Computed values

At the G0W0 with spin-orbit coupling level, La3Au3Bi4 (I-43d) shows a theoretical E_gap of 0.46 eV.
At the DFT-r2SCAN level, hexagonal Mg2Ni (P6222) shows a magnetization M of 0.00 Bohr magnetons per atom.
At the HSE06+D3 level, Cs2Cd2S3 (C2/m) shows a heat of formation of -1.06 eV per atom.
At the DFT-r2SCAN level, Hf5Sn4 (P63/mcm) shows an average volume per atom of 21.6 A^3/atom.